Calculated properties

amorphous SiO2 with 4.1 OH per nm², tricarbonyl(trimethylenemethane)ruthenium adsorbed on a full inhibitor layer of butyltrihydroxysilane (bound by Si(nBu)(OH)3 + H* → SiC4H11O2* + H2O; 2.8 per nm²), 1.45 nm² cell by transition-state theory on rev-vdW-DF2//r²SCAN+rVV10 (remark: not checked against measurements; one patch of a glass that a learned potential made; the slab has a lower form; with estimated vibrations) -> Arrhenius activation energy of molecular desorption at 250 °C 0.47 eV, log10 k_des (k_des in s⁻¹) for desorption of the intact molecule at 150 °C 11.9, log10 k_des (k_des in s⁻¹) for desorption of the intact molecule at 250 °C 13.0